In2K2Ru8Sn5Ta3 (space group P-4m2); r2SCAN+rVV10; D_calc 8.29 g/cm^3; energy relative to competing phases 61 meV atom⁻¹; E_coh 5.45 eV/atom; D(E_F) 0.34 per eV per atom
Li2ZnSe2 (space group Pmm2); r2SCAN+rVV10; D_calc 4.02 g/cm^3; E_coh 3.22 eV/atom
CuIr (space group P-3m1); r2SCAN meta-GGA; D_calc 16.19 g/cm^3; energy relative to competing phases 40 meV atom⁻¹; E_coh 5.45 eV/atom; D(E_F) 0.57 per eV per atom
Lu8Si4O19(O2) (space group P1); r2SCAN meta-GGA; D_calc 7.37 g/cm^3; energy relative to competing phases 36 meV atom⁻¹; E_coh 6.90 eV/atom
BeGeN2 (space group Pna21); r2SCAN meta-GGA; D_calc 4.96 g/cm^3; energy relative to competing phases -161 meV atom⁻¹; E_coh 5.08 eV/atom
Y2CdWO7 (space group Cmcm); r2SCAN meta-GGA; D_calc 6.67 g/cm^3; energy relative to competing phases 67 meV atom⁻¹; E_coh 6.24 eV/atom
Pd2TiZn (space group Fm-3m); r2SCAN meta-GGA; D_calc 9.20 g/cm^3; energy relative to competing phases 35 meV atom⁻¹; E_coh 4.19 eV/atom; D(E_F) 0.66 per eV per atom
Al5Be4Cu3O16 (space group P-1); r2SCAN+U; D_calc 4.37 g/cm^3; energy relative to competing phases 48 meV atom⁻¹
Ir6MnW (space group P-6m2); r2SCAN meta-GGA; D_calc 20.31 g/cm^3; energy relative to competing phases 0 meV atom⁻¹; E_coh 7.05 eV/atom; D(E_F) 0.53 per eV per atom
As2BaCoIr (space group P4/nmm); r2SCAN meta-GGA; D_calc 8.66 g/cm^3; energy relative to competing phases 19 meV atom⁻¹; E_coh 4.62 eV/atom; D(E_F) 0.53 per eV per atom
Cs2MnSe2 (space group P42/m); r2SCAN+rVV10; D_calc 3.53 g/cm^3; energy relative to competing phases 83 meV atom⁻¹; E_coh 3.32 eV/atom
Ca2HfTiO6 (space group R3); r2SCAN+U; D_calc 5.22 g/cm^3; energy relative to competing phases 46 meV atom⁻¹
BeGa2N4Si (space group Pna21); r2SCAN meta-GGA; D_calc 4.95 g/cm^3; energy relative to competing phases 29 meV atom⁻¹; E_coh 5.16 eV/atom
AlCu2InS2Se2 (space group P1); r2SCAN meta-GGA; D_calc 4.78 g/cm^3; energy relative to competing phases 42 meV atom⁻¹; E_coh 3.82 eV/atom
Ag3LiO6Ti2 (space group C2/m); r2SCAN meta-GGA; D_calc 5.94 g/cm^3; energy relative to competing phases -46 meV atom⁻¹; E_coh 5.12 eV/atom
Al4CuTi5 (space group P4/m), without spin polarization; r2SCAN meta-GGA; D_calc 4.37 g/cm^3; E_coh 4.53 eV/atom; D(E_F) 0.909 per eV per atom
CoAuO2 (space group P63/mmc); r2SCAN+U; D_calc 10.88 g/cm^3; energy relative to competing phases -37 meV atom⁻¹
Ba2O3Zn (space group C2/c); r2SCAN meta-GGA; D_calc 6.17 g/cm^3; energy relative to competing phases -28 meV atom⁻¹; E_coh 4.80 eV/atom
As3P8Rh20 (space group P4/mmm); r2SCAN meta-GGA; D_calc 9.08 g/cm^3; energy relative to competing phases 30 meV atom⁻¹; E_coh 5.41 eV/atom; D(E_F) 0.33 per eV per atom
BiP9 (space group P21/m); r2SCAN meta-GGA; D_calc 3.25 g/cm^3; E_coh 3.29 eV/atom
NaSb2Sn2 (space group R-3m); r2SCAN+rVV10; D_calc 5.52 g/cm^3; E_coh 2.93 eV/atom; D(E_F) 0.422 per eV per atom
Cs2SiTe3 (space group C2/m); r2SCAN+rVV10; D_calc 4.30 g/cm^3; energy relative to competing phases -5 meV atom⁻¹; E_coh 3.16 eV/atom
CsGaO6Ti2 (space group Immm); r2SCAN+rVV10; D_calc 4.57 g/cm^3; energy relative to competing phases 20 meV atom⁻¹; E_coh 5.96 eV/atom
CaCdGe2N4 (space group I-4); r2SCAN+rVV10; D_calc 5.62 g/cm^3; energy relative to competing phases 16 meV atom⁻¹; E_coh 4.36 eV/atom